Simulation summary

formula & case & theory & remark & ¹⁷O a$_{iso}$ [MHz] & ¹⁷O hyperfine tensor eigenvalue closest to zero [MHz] & ¹⁷O hyperfine principal value (intermediate in magnitude) [MHz] & largest-magnitude principal value of the ¹⁷O hyperfine tensor [MHz] \\
\hline
amorphous InGaZnO$_4$ cooled from the melt at 3 K/ps & O atom (neighbours Ga at 1.87 Å (which has 4 O), Zn at 1.89 Å (4 O), Zn at 1.94 Å (4 O); 2.39 Å from the defect) at interstitial H (charge 0; as H on metal; nearest metals Zn at 1.8 Å, Ga at 2.2 Å, Zn at 2.4 Å, Zn at 2.6 Å and Ga at 2.7 Å) & HSE06 on r²SCAN geometries & a learned potential made the glass; this form is never the stable one in HSE06 & -22.4 & 1.6 & 2.1 & -70.8 \\